Compound  Symmetry  System  measured  Functional  Remark  Result
C49 ZrSi2  -  -1% biaxial strain parallel to (001)  -  DFT-PBEsol  -  lowest ω_opt(Γ) (< 0 if imaginary) 162.8 cm-1
Sr2AlO3H  I4mm  -1.5% biaxial strain parallel to (110)  -  DFT-r2SCAN  without LO-TO splitting  highest-frequency Γ mode without LO–TO splitting 985 cm-1
Hf2N2S  Immm  -  -  DFT-r2SCAN  -  lowest ω_opt(Γ) (< 0 if imaginary) 103.8 cm-1; lattice thermal conductivity at 300 K, averaged over x, y and z 17.66 W/m·K; average lattice thermal conductivity of the isotopically pure crystal at 300 K 17.86 W/m·K
Ti2CoAl3  R-3m  at 8 GPa  -  DFT-r2SCAN  -  lowest ω_opt(Γ) (< 0 if imaginary) 126.9 cm-1
Ni2GaSi  P4/mmm  -  -  DFT (LDA)  -  mean density of states in a window of roughly ±0.2 eV centred on EF 0.232 states/eV per atom; ⟨vF⟩ 7.892 10⁵ m/s
LaHg3Al  I4mm  +0.5% biaxial strain parallel to (001)  -  HSEsol  -  atomic volume 23.5 Å3/atom
ZnCdAt4  I-4  1 + 1 superlattice  -  rev-vdW-DF2  doubtful: the pseudopotential, basis or grid may have caused an error  max. Γ phonon freq. (computed cell) 136.1 cm-1
TaNiSi  F-43m  -  -  DFT-PBEsol  -  atomic volume 14.7 Å3/atom
NiSnO3  R-3  uniaxial [11-20] strain of -1.5%  -  r2SCAN+rVV10  -  magnetic moment 0.40 μB/atom
CoPdNi2  R3m  +2.4% biaxial (0001) strain at constant perpendicular cell length  -  DFT-r2SCAN  -  lowest ω_opt(Γ) (< 0 if imaginary) 70.15 cm-1
FeCo2AlC  P4/mmm  -2% biaxial strain parallel to (100)  -  DFT-r2SCAN  -  lowest ω_opt(Γ) (< 0 if imaginary) 129.3 cm-1
KCuTe  Cmcm  -  -  DFT-r2SCAN  -  ε(0) 5.7
CaCdAg4  F-43m  -  -  DFT-PBEsol  -  lowest ω_opt(Γ) (< 0 if imaginary) 43.60 cm-1; λ 0.402; conduction-electron mean free path at 300 K 8.822 nm
BaSrRh4Ge2As2  Amm2  -  -  DFT (LDA)  doubtful: it includes the strain energy of another functional's geometry  formation energy referenced to the I4mm phases of BaRh2GeAs and SrRh2GeAs 15.85 meV per atom
8H-SiC  -  -  SiC (cubic, F-43m): smallest direct gap = 6.0 eV (300 K)  r2SCAN0  -  computed direct gap Eg,dir 4.843 eV
Sr3Ca3Ag4Zn2  C2/m  -  -  BEEF-vdW  doubtful: it includes the strain energy of another functional's geometry  formation energy per atom -0.27 eV per atom
LaPbSbO6  P312  -  -  DFT-PBEsol  -  electron band mass 0.49 m0
Ba3La3AlGa2Si3  C2  cell parameters taken from Ca3La3AlGa2Si3  -  DFT-r2SCAN  -  lowest ω_opt(Γ) (< 0 if imaginary) 58.36 cm-1
Sc3CoPd2Ag3Zn3  Imm2  -  -  PET-OMat-S (machine-learned potential)  -  bulk modulus B 99 GPa
HfTiSe2Te2  P3m1  -  -  r2SCAN+D3(BJ)  without LO-TO splitting  highest-frequency Γ mode without LO–TO splitting 287 cm-1
AuBiOSe  Cmme  cell parameters taken from AuBiOS  -  MACE-MPA-0 (machine-learned potential)  without LO-TO splitting  highest-frequency Γ mode without LO–TO splitting 410 cm-1
Be2SnGeP4  I-4  -1% biaxial strain in the (001) plane  -  DFT-r2SCAN  -  atomic volume 18.4 Å3/atom
Hg2Pd3  C2/m  -  -  DFT-r2SCAN  -  mean density of states in a window of roughly ±0.2 eV centred on EF 0.384 states/eV per atom; Hill-averaged shear modulus GH 30.69 GPa; Young's modulus E in the Hill approximation 85.58 GPa; ν (Hill average) 0.395; longitudinal wave velocity of the polycrystalline aggregate 3.533 km/s; polycrystalline shear wave velocity 1.475 km/s
Li6NCl3  P-3m1  -  -  MACE-MPA-0 (machine-learned potential)  -  stiffness matrix element C44 16.79 GPa; ν (Hill average) 0.220; longitudinal wave velocity of the polycrystalline aggregate 5.866 km/s; polycrystalline shear wave velocity 3.513 km/s; elastic-constant Debye temperature TD 476.5 K